DFT results

BiGaO3 in Cmc21, no spin
functional: HSE06
average volume per atom: 15.4 Å^3/atom

LaSnSbO₆ in R3, #146
functional: HSE06
average volume per atom: 13.6 Å^3/atom

LaAc₃Sb₂ in P4̄m2, #115
functional: r²SCAN
average volume per atom: 37.1 Å^3/atom

LiPbP in P6₃mc, #186
functional: r²SCAN
average volume per atom: 23.4 Å^3/atom

Ta₂TcMn in Fm3̄m, #225
functional: r²SCAN
average volume per atom: 15.1 Å^3/atom

Mg2WTe2Cl4 in P3m1
functional: r2SCAN+rVV10
average volume per atom: 23.6 Å^3/atom

Hf₂SnB₂ in P6₃/mmc, #194
functional: r²SCAN
average volume per atom: 14.6 Å^3/atom

HgCdSiTe4 in Pc
functional: r2SCAN+rVV10
average volume per atom: 32.2 Å^3/atom

Tl₄OBr₂ in P2₁/m, #11
functional: r²SCAN
average volume per atom: 29.5 Å^3/atom

K5Nb3O10 in R3m
functional: r²SCAN
average volume per atom: 16.5 Å^3/atom

BaHfV₂O₈ in C2/m, #12
functional: r²SCAN
average volume per atom: 16.4 Å^3/atom

LiTlIn in P4mm, #99
functional: r²SCAN
average volume per atom: 22.9 Å^3/atom